Within DFT-PBEsol, Zr3NbCN3 in Amm2 (remark: without LO-TO splitting) is found to have an ω_max(Γ) of 636 cm-1.

Within SevenNet-l3i5 (machine-learned potential), the Y-Pt-In compound Y₂Pt₂In in P4/mbm (remark: without LO-TO splitting) is found to have an ω_max(Γ) of 176 cm-1.